Calculated properties

Task: estimate the r2SCAN+rVV10 result for MnH2S2 (C2/m).
Answer: largest spin moment within a sphere 2.92 μB

Q: What does r2SCAN meta-GGA give for Zr6Fe2Ir (Immm)?
A: The largest spin moment within a sphere is 1.47 μB.

Task: estimate the r2SCAN+U result for Co2Nb2O7 (C2/m).
Answer: largest spin moment within a sphere 2.59 μB

Task: estimate the r2SCAN meta-GGA result for L10 MnGa (P4/mmm).
Answer: largest spin moment within a sphere 3.44 μB

Task: estimate the r2SCAN meta-GGA result for Ti3Mn4Ga (P4/mmm).
Answer: largest spin moment within a sphere 3.25 μB

Q: What does r2SCAN meta-GGA give for MgMnNi2C (P4/mmm)?
A: The largest spin moment within a sphere is 2.62 μB.

Q: What does r2SCAN meta-GGA give for Zr2Co3Ru (P63/mmc)?
A: The largest spin moment within a sphere is 1.54 μB.

Q: What does r2SCAN+U give for Ba2MgPuO6 (Fm-3m)?
A: The largest spin moment within a sphere is 2.10 μB.

Task: estimate the r2SCAN meta-GGA result for MnTa6C3S6 (C2/m).
Answer: largest spin moment within a sphere 4.21 μB

Q: What does r2SCAN meta-GGA give for AgTiF6 (P-1)?
A: The largest spin moment within a sphere is 0.61 μB.

Task: estimate the r2SCAN+U result for Na2Co(PO4)F (Pbcn).
Answer: largest spin moment within a sphere 2.63 μB and best other order less best altermagnet -0.2 meV per magnetic atom

Task: estimate the r2SCAN+U result for LiFePtO4 (Imma).
Answer: largest spin moment within a sphere 4.01 μB and best other order less best altermagnet -28 meV per magnetic atom

Task: estimate the r2SCAN meta-GGA result for MnPt3Zn2 (P4/mmm).
Answer: largest spin moment within a sphere 4.04 μB

Task: estimate the r2SCAN+rVV10 result for Rb2CeNpS4 (P2/m).
Answer: largest spin moment within a sphere 3.64 μB

Q: What does r2SCAN meta-GGA give for TlOsF6 (R-3m)?
A: The largest spin moment within a sphere is 1.41 μB.

Q: What does r2SCAN+U give for NaUGeO5 (C2/c)?
A: The largest spin moment within a sphere is 0.90 μB, the mean spin splitting in the top 1 eV of filled states is 0.000 eV, the mean spin splitting in the bottom 1 eV of empty states is 0.028 eV and the best other order less best altermagnet is -0.2 meV per magnetic atom.